First-principles data

Compound, Symmetry, Case, Method, Remark, Result
the gas-phase ion-pair formation e⁻ + PdMe2(PMe3) → PdMe2⁻ + PMe3⁺ + e⁻, -, -, PBE0-D3(BJ)//ωB97X-D3(BJ), not checked against measurements, thermochemical onset at 0 K 8.24 eV
gas-phase dissociative ionization e⁻ + Zr(NHtBu)(OMe)3 → Zr(NHtBu)(OMe)2⁺ (rearranged) + OCH3 + 2 e⁻, -, -, B2GP-PLYP-D3(BJ)//ωB97X-D3(BJ), not checked against measurements, thermochemical onset at 0 K 10.41 eV
(CH₃)₃CNH₂* → CH₃C(CH₂)(CH₃)NH₂* + H* on Rh(111) precovered with 1.3 hfac nm⁻², -, "1.57 nm² cell, hfac: hexafluoroacetylacetonate", harmonic transition-state theory on optB88-vdW//rev-vdW-DF2, "the same calculation in rev-vdW-DF2 missed its lab check on clean surfaces' barriers; any barrier to entering the layer is left out; may be too fast, as any rise to the separated fragments isn't counted", "log10 of the probability of reaction per impinging gas molecule at 300 °C, provided the layer does not block it 0.0"
an O vacancy near the interface of Al2O3 on In-terminated InAs(001), -, "0.2 Å into the InAs from interface 2, the lower cation-terminated (001) face of InAs against Al2O3, at a site bonded to 1 Al + 2 In, Fermi level at the VBM of InAs, against O2 molecules", HSE06, one site in one model; not checked against measurements, E_form(q = 0) 2.89 eV
"aqueous reaction Ti(OSiH₃)₂(OH)-OSiH₃ + HCl (Ti–O cleavage, Ti silicate cluster model)", -, "1 M pre-complexed etchant, +3 explicit H2O, new metal-ligand bond forms first", r2SCAN-D4/SMD//B3LYP-D4, "this method missed its lab check; the change with temperature is unreliable; the metal has fewer neighbors than in many solids, so may react far more easily than its film; the metal may hold too few waters; ωB97M-V's barriers on metals are below measured ones; forms with a further bridge, which can be much lower, were left out", log10 of the pseudo-first-order Eyring rate constant per bond in s⁻¹ at 80 °C and 1 mol/L preassociated etchant 4.9
free-standing 2H-WSe₂ monolayer with P at the W site, -, -, dielectric-dependent range-separated hybrid r2SCAN, -, highest stable charge state 1 e; lowest stable charge state -1 e
titanium silicide Ti₅Si₃, "P6₃/mcm, hexagonal", "(0001) surface, Mn5Si3-type structure, 15.3 Å slab, relaxed in the 1×1 cell, cut between atomic planes 1.28 Å apart, with Ti outermost on one side and Ti and Si on the other, on the side cut with Ti and Si outermost, for the outermost Si atom", r²SCAN, r2SCAN probably overstates the clean faces' magnetism, outward displacement from the ideal bulk position 0.00 Å; in-plane displacement from the bulk position 0.03 Å; net Bader charge -1.55 e; shortest silicon-titanium distance 2.541 Å; magnetic moment on the atom 0.03 μ_B
monoclinic ZrO2, P21/c, "Al on Zr's site next to Al on Zr's site, charge -1, spin 1/2, about C1 symmetry, nucleus: O with 1 Al at 1.84 Å and 2 Zr at 2.19 to 2.23 Å, 2.4 Å from the atom with the most spin", HSE06, this charge is never the stable one, ¹⁷O principal hyperfine coupling constant (smallest in magnitude) -11.1 MHz; ¹⁷O A-tensor eigenvalue of intermediate magnitude -11.5 MHz; principal component of A(¹⁷O) with the largest absolute value -99.4 MHz; A_iso^core(¹⁷O) 24.8 MHz
short-circuited Pt(111)/wurtzite Al₀.₆₇Sc₀.₃₃N(0001)/Pt(111) capacitor, -, "8 cation planes thick, ordered alloy with zigzag chains of the rarer cation, fcc Pt strained to fit the film, abrupt single-domain model, with Nb in place of the metal of the electrode's first plane at its top interface, polarized toward the top interface, at the interface that the polarization points toward", r2SCAN+rVV10, not checked against measurements; an electrode reconstructed, height of the first electrode layer above the film's outermost cations 2.71 Å; buckling of the first electrode layer 0.29 Å; areal charge density σ of the nearer electrode half from Bader analysis -1.76 e/nm²; ⟨q_Bader⟩ of the film's outermost N atoms -2.23 e; maximum N–cation rumpling at the film's termination (positive for N outward) -0.49 Å
amorphous SiOₓ with x = 1.5 (modelled as Si44O66), -, one HF molecule, PBE0-D3(BJ) on r2SCAN+rVV10 geometries, not checked against measurements; the glass is a bond-switching model; in some cells a lower path may be missing, "permeation energy barrier ΔE_perm (top of the easiest pathway through the glass, with the free gas as zero), median value for 5 cells 0.21 eV; energy barrier for diffusion along the easiest path through the glass (highest point minus lowest-energy site, median of 5 supercells) 0.68 eV"
interstitial H near the interface of pseudomorphic Si on Si0.75Ge0.25(001), -, "6.8 Å on the Si side of interface 1, coordinated by 2 Si at charge +1 and by 1 Si at charge -1", r²SCAN, one site in one model; a metastable level in HSE06; its depth differs with its charge; the same calculation in HSE06 missed its lab check, defect transition level (+1/0) above EV of Si₀.₇₅Ge₀.₂₅ 0.40 eV
"In-Ga-Zn oxide (amorphous, 2:1:1 metal atomic ratio)", -, "O atom (neighbours Zn at 2.09 Å (which has 4 O), In at 2.11 Å (5 O), Zn at 2.27 Å (5 O), In at 2.28 Å (6 O)), defect-free quenched configuration #5, spectral broadening 1 eV, measured ZnO peak used as the energy calibration standard", LAK with a full core hole on r2SCAN geometries, not checked against measurements; a learned potential made the glass, "maximum cross-section σ_max of the 1st of 3 O K-edge absorption peaks 1.03 Mb; O K-edge XANES peak height (absolute cross section, 2nd of 3 peaks) 0.65 Mb; O K-edge absorption cross section at the 3rd of 3 peaks 0.33 Mb"
magnesium oxide MgO, -, "complex formed by a Ti substitutional on Mg and an O monovacancy, charge 0, spin 1, about C4v symmetry, nucleus: Mg with 5 O at 2.09 to 2.12 Å, 2.9 Å from the atom with the most spin, mean of 4 alike", DD-PBE0 on HSE06 geometries, the isotropic part lacks core polarization, ²⁵Mg isotropic hyperfine coupling constant -1.23 MHz; anisotropic ²⁵Mg hyperfine coupling constant b (A∥ = a + 2b) -0.44 MHz
4H-SiC (P63mc) with In on 0.781% of the C sites (3.8×10²⁰ cm⁻³), -, "periodic array of neutral dopants, site beside 4 Si (hexagonal), at the undoped r2SCAN lattice, site symmetry 3m, no spin-orbit coupling", LAK on r2SCAN geometries, "not checked against measurements; another form is close in energy, and other methods may prefer it", "computed mean energy of the in-gap dopant band (majority spin, VBM = 0) 1.25 eV; computed bottom of the majority-spin impurity band in the band gap, measured from the valence band maximum 1.10 eV; computed majority-spin in-gap impurity band maximum above the valence band edge 1.52 eV; occupancy of the majority-spin in-gap impurity band 100 %; proportion of the impurity-induced majority-spin gap states residing on indium 32 %; fraction of the majority-spin in-gap impurity band localized on the nearest neighbors of In 26 %"
"In-Ga-Zn oxide (amorphous, 5:1:6 metal atomic ratio)", -, "Ga atom (bonded to 3 O; to 4 O without the defect; 1.53 Å from the defect) at an O vacancy holding one H (charge -1; as H on metal; the missing O was bonded to 1 In, 1 Ga and 2 Zn; nearest metals Ga at 1.5 Å, Zn at 1.9 Å, In at 2.0 Å, Zn at 2.7 Å and Zn at 2.8 Å)", r²SCAN, "such values missed their lab check; a learned potential made the glass; it may ionize in a larger cell; metals trap two of the electrons, and in HSE06 such forms are almost never as stable as charge +1", ⁷¹Ga quadrupolar coupling constant C_Q 15.2 MHz; quadrupole asymmetry parameter η 0.23
bare (1̄11) surface of monoclinic HfO₂, -, "Si atom (bonded to 3 Cl and Si, and to O of the surface) of intact adsorbed Si2Cl6, coverage = 0.76/nm2", r2SCAN+rVV10, "at best metastable, as a reacted form is lower", shortest Si–Cl bond length 2.04 Å; distance from Si to its farthest bonded Cl neighbor 2.37 Å; bond distance R(Si–Si) 2.38 Å; r(Si_ads–O_surf) 1.64 Å; height h above the top non-H atom of the adsorbate-free slab 1.6 Å
β-Ga₂O₃:Ta (C2/m) with [Ta] = 1.6×10²¹ cm⁻³ (4.17% of the Ga sites), -, "ordered neutral dopants, site CN = 6 (O neighbors), undoped-host lattice (r2SCAN), site sym. m, w/o SOC", TASK on r2SCAN geometries, "not checked against measurements; dopant states pin the Fermi level, so the carrier count is an estimate", total magnetic moment per dopant 1.2 μ_B; local magnetization on Ta 0.92 μ_B; magnetic moment on the atoms neighboring Ta -0.08 μ_B
excess argon atom in a-Ti₃₅Al₁₅N₅₀, -, "averaged over supercells, no ZPE correction", PBEsol on rescaled r2SCAN geometries, "not checked against measurements; a cell of the glass isn't fully settled; the settled glass's own saddles weren't calculated, which makes the barrier unsure; an unconverged hop may be higher; for H in metallic glasses such barriers are mostly above the measured ones; a learned potential made the glass", "Q_perm per atom, from Ar gas 6.89 eV"
bilayer of GaSe-type GaInS2 (S-In-Ga-S from the bottom) on HfSe2 in AbC CbbC stacking, -, "site order bottom to top, uppercase = anion, coherently strained layers", HSE06-D3(BJ) on r2SCAN+rVV10 geometries, not checked against measurements, electrostatic potential difference (vacuum above minus vacuum below) 445.0 mV
AlSb, F-43m, "Er on Al's site, with the pure elements as reservoirs", rev-vdW-DF2 with HSE06 band edges, the guest's 4f shell is frozen; not checked against measurements, E_form (EF at midgap) 0.20 eV; most stable charge state with the Fermi level at midgap 0.00 e
aqueous-phase [Hf(C₂H₄NO₂)(OH)₂(H₂O)₃]+, -, "pentagonal bipyramidal, singlet, ligand bound by 1 amine N and 1 carboxyl O; ligand, in any protonation state: glycinate", B3LYP-D4/C-PCM with no outer waters, -, O–H distance for the bond involving the most positive hydrogen atom 0.971 Å; zero-point energy 441.4 kJ/mol; Hf coordination number 7
Ge₄SeS₃, "P1̄, triclinic", "interstitial Si atom, atomically ordered alloy", r2SCAN+rVV10 with HSE06 band edges, a lower state may be missing; a further charge may be stable, minimum stable charge state -2 e
zb-Zn₀.₆₇Mg₀.₃₃O:Ca with Ca on 4.17% of cation sites, -, "relaxed lattice parameters and positions (zero stress), one Zn₃₀Mg₁₆Ca₂O₄₈ SQS, no configurational averaging", r²SCAN, not checked against measurements, energy referenced to the wurtzite polymorph 31.0 meV per formula unit
dissociation of MoP(PF₃)₂* into MoP(PF₃)* and PF₃* on Mo/N-terminated β-Mo₂N(001), -, -, harmonic transition-state theory on RPBE//rev-vdW-DF2, "the barrier may be too low, as DFT didn't follow the whole path", log10 of the forward rate constant in s⁻¹ at 200 °C -0.7; log10 of the forward rate constant in s⁻¹ at 300 °C 1.7; log10 of the forward rate constant in s⁻¹ at 400 °C 3.4; base-10 logarithm of the per-site reverse rate constant in s⁻¹ at 300 °C and unit coverages 4.1